Simulation summary

[r²SCAN] Ga2O3 (amorphous), Ga atom (with a share of the trapped electrons; neighbours O at 1.89, 1.92 and 2.08 Å; nearest metal Ga at 2.54 Å; 1.28 Å from the defect) at an O vacancy holding one H (charge -1; as H on metal; the missing O was bonded to 3 Ga; nearest metals Ga at 1.3 Å, Ga at 1.6 Å, Ga at 2.6 Å, Ga at 3.5 Å and Ga at 3.5 Å) (remark: such values missed their lab check; a learned potential made the glass; metals trap two of the electrons, and in HSE06 such forms are almost never as stable as charge +1): quadrupole coupling C_Q of ⁷¹Ga = -33.3 MHz, field-gradient asymmetry η = 0.76
[r²SCAN] amorphous mixed oxide of indium, gallium and zinc in the atomic proportions 1:3:2, Ga atom (bonded to 4 O; 3.27 Å from the defect) at an O vacancy holding one H (charge +1; as H on metal; the missing O was bonded to 2 Ga and 1 Zn; nearest metals Ga at 2.0 Å, Ga at 2.0 Å, Zn at 2.9 Å, Ga at 3.2 Å and Ga at 3.3 Å) (remark: such values missed their lab check; a learned potential made the glass; the sign means little, as η is near 1): quadrupole coupling C_Q of ⁷¹Ga = -7.3 MHz, field-gradient asymmetry η = 0.99
[HSE06 on r²SCAN geometries] amorphous InGaZnO4, Ga atom (bonded to 5 O; 3.67 Å from the defect) at an O vacancy (charge 0; the missing O was bonded to 2 Ga and 1 Zn; nearest metals Ga at 1.6 Å, Zn at 1.6 Å, Ga at 1.7 Å, Zn at 3.1 Å and In at 3.3 Å) (remark: such values missed their lab check; a learned potential made the glass): quadrupole coupling C_Q of ⁷¹Ga = 23.6 MHz
[HSE06 on r²SCAN geometries] amorphous mixed oxide of indium, gallium and zinc in the atomic proportions 4:2:3, Ga atom (bonded to 4 O; 3.46 Å from the defect) at an O vacancy (charge 0; the missing O was bonded to 1 In, 1 Ga and 1 Zn; nearest metals In at 1.4 Å, Zn at 1.9 Å, Zn at 2.7 Å, Ga at 3.1 Å and In at 3.4 Å) (remark: such values missed their lab check; a learned potential made the glass): quadrupole coupling C_Q of ⁷¹Ga = 16.2 MHz
[HSE06 on r²SCAN geometries] amorphous mixed oxide of indium, gallium and zinc in the atomic proportions 2:1:1, Ga atom (bonded to 4 O; 3.07 Å from the defect) at interstitial H (charge -1; as a hydroxyl; nearest metals Ga at 2.5 Å, Ga at 2.6 Å, In at 2.8 Å, Ga at 3.1 Å and Ga at 3.1 Å) (remark: such values missed their lab check; a learned potential made the glass; it may ionize in a larger cell; metals trap two of the electrons, and in HSE06 such forms are almost never as stable as charge +1; includes a lasting rearrangement of the glass): quadrupole coupling C_Q of ⁷¹Ga = 6.6 MHz
[HSE06 on r²SCAN geometries] amorphous mixed oxide of indium, gallium and zinc in the atomic proportions 1:1:2, Ga atom (bonded to 4 O; 3.41 Å from the defect) at interstitial H (charge -1; as H on metal; nearest metals Ga at 1.6 Å, Ga at 2.4 Å, In at 2.4 Å, Zn at 2.5 Å and Zn at 3.2 Å) (remark: such values missed their lab check; a learned potential made the glass; usually not the lowest form at this charge; the sign means little, as η is near 1): quadrupole coupling C_Q of ⁷¹Ga = -8.6 MHz
[r²SCAN with semicore states] amorphous In-Ga-Zn oxide (In:Ga:Zn = 2:1:3), Ga atom (bonded to 4 O at 1.77 to 1.90 Å), defect-free, quenched sample 2 (remark: such values missed their lab check; a learned potential made the glass): quadrupole coupling C_Q of ⁷¹Ga = -16.2 MHz
[LAK on r²SCAN geometries] amorphous mixed oxide of indium, gallium and zinc in the atomic proportions 2:2:1, Ga atom (bonded to 5 O at 1.86 to 2.28 Å), no defects, quench #4 (remark: such values missed their lab check; a learned potential made the glass): quadrupole coupling C_Q of ⁷¹Ga = 14.5 MHz
[LAK on r²SCAN geometries] amorphous Ga-Zn-O with Ga:Zn = 1:1, Ga atom (bonded to 4 O; 3.06 Å from the defect) at an O vacancy (charge +2; the missing O was bonded to 2 Ga and 2 Zn; nearest metals Ga at 2.5 Å, Zn at 2.6 Å, Zn at 3.0 Å, Ga at 3.1 Å and Zn at 3.1 Å) (remark: such values missed their lab check; a learned potential made the glass): quadrupole coupling C_Q of ⁷¹Ga = -24.2 MHz
[r²SCAN with semicore states] amorphous In-Ga-O with In:Ga = 3:1, Ga atom (bonded to 4 O at 1.81 to 1.88 Å), no defects, quench #2 (remark: such values missed their lab check; a learned potential made the glass): quadrupole coupling C_Q of ⁷¹Ga = 20.1 MHz
[HSE06 on r²SCAN geometries] amorphous Ga-Zn oxide (Ga:Zn = 5:1), Ga atom (bonded to 5 O; 3.93 Å from the defect) at an O vacancy holding two H (charge 0; as two H on metals; the missing O was bonded to 3 Ga; nearest metals Ga at 1.6 Å, Ga at 2.0 Å, Ga at 2.1 Å, Ga at 3.5 Å and Ga at 3.5 Å) (remark: such values missed their lab check; a learned potential made the glass; the sign means little, as η is near 1): quadrupole coupling C_Q of ⁷¹Ga = -15.7 MHz
[r²SCAN] amorphous In-Ga-Zn oxide (In:Ga:Zn = 3:1:2), Ga atom (bonded to 5 O; 2.41 Å from the defect) at interstitial H (charge +1; as a hydroxyl; nearest metals Zn at 2.3 Å, Ga at 2.4 Å, Zn at 2.7 Å, In at 2.8 Å and Ga at 2.9 Å) (remark: such values missed their lab check; a learned potential made the glass): quadrupole coupling C_Q of ⁷¹Ga = -15.1 MHz, field-gradient asymmetry η = 0.45